| compound | space group | case | functional | formation energy [eV] |
|---|---|---|---|---|
| Y₃Si₆N₁₁ | P4bm, No. 100 | neutral missing nitrogen atom, N-rich | r2SCAN | 4.9 |
| Cu₂ZnSiTe₃S | Cm, No. 8 | neutral missing sulfur atom, S-rich | r2SCAN | 3.1 |
| MgTiRh | P4/nmm, No. 129 | neutral missing rhodium atom, Rh-rich | r2SCAN | 2.7 |
| Mo₃N₂ | R3̄m, No. 166 | neutral missing nitrogen atom, N-rich | r2SCAN | 2.5 |
| Hf₅TiN₆ | C2/m, No. 12 | neutral missing nitrogen atom, N-rich | r2SCAN | 3.5 |
| ZrTi2O6 | P1 | neutral Zr vacancy, Zr-rich | r2SCAN | 14.4 |
| LaAgTe2 | P2/m | neutral Ag vacancy, Ag-rich | r2SCAN+rVV10 | 0.8 |
| kusachiite (copper bismuth oxide) | - | neutral missing oxygen atom, O-rich | r2SCAN | 3.3 |
| CuGa₂AsTe₂ | I4̄m2, No. 119 | neutral missing tellurium atom, Te-rich | r2SCAN | 2.6 |
| BaSbTe₃ | P2₁2₁2₁, No. 19 | neutral missing tellurium atom, Te-rich | r2SCAN+rVV10 | 0.8 |
| CdInAsS | R3m | neutral In vacancy, In-rich | r2SCAN | 4.1 |
| 1T-platinum disulfide | P3̄m1, No. 164 | neutral missing sulfur atom, S-rich | r2SCAN+rVV10 | 2.1 |